We ran r²SCAN shifted to the HSE06 gap on Rb2HfGe3O9 (P63/m) and found that its n$_o$(589 nm) is 1.70 and its refractive index for 589 nm light polarised parallel to the c-axis is 1.74. When C10H6F4O4 (P21/c) is calculated with r²SCAN+rVV10, the electron effective mass along b is 5.0 mₑ, the m$_e$* at 18° from c is 8.5 mₑ and the m$_e$* at 18° from the (100) plane normal is 19 mₑ.